Calculated properties

## La₄IrTe₂S in P2/m, recoil-free γ-ray resonance absorption by iridium-193
r²SCAN+rVV10 results
Ir isomer shift relative to Ir metal: 3.56 mm/s

## Co-Ir compound Co₇Ir in Fm3̄m, recoil-free γ-ray resonance absorption by iridium-193
r²SCAN results
Ir isomer shift relative to Ir metal: 1.13 mm/s
quadrupole splitting (QS) at the Ir site: 0.00 mm/s

## SrRhIrSn2 in P4/nmm, 193Ir Mössbauer spectrum
r²SCAN results
Ir isomer shift relative to Ir metal: -0.77 mm/s

## Ti₂IrPdCu₂Al₂ in P4̄m2, recoil-free γ-ray resonance absorption by iridium-193
r²SCAN results
Ir isomer shift relative to Ir metal: 1.44 mm/s

## Ba-Ir-Sn compound BaIrSn₂ in Cmcm, recoil-free γ-ray resonance absorption by iridium-193
r²SCAN results
Ir isomer shift relative to Ir metal: -0.20 mm/s

## titanium iridium carbide (Ti₆IrC₄) in Cmcm, recoil-free γ-ray resonance absorption by iridium-193
r²SCAN results
Ir isomer shift relative to Ir metal: 2.60 mm/s

## calcium rhodium iridium antimonide (Ca₂Rh₃IrSb₄) in P4̄m2, recoil-free γ-ray resonance absorption by iridium-193
r²SCAN results
Ir isomer shift relative to Ir metal: -0.96 mm/s

## rubidium iridium oxide (Rb₄IrO₄) in C2/m, recoil-free γ-ray resonance absorption by iridium-193
r²SCAN results
Ir isomer shift relative to Ir metal: 1.82 mm/s